Simulation summary

CH₃C(CH)OH + O → CH₃C(C)OH + OH reaction with all species adsorbed on Ru(0001) by rev-vdW-DF2 (remark: this method missed its lab check) => activation barrier from reactants adsorbed at infinite separation 1.33 eV
reaction Rh(EtCp)* + O* → Rh(cyclo[C(CHCH3)CHCHCHCH])* + OH* on Rh(211) by rev-vdW-DF2 (remark: this method missed its lab check) => activation barrier from reactants adsorbed at infinite separation 1.15 eV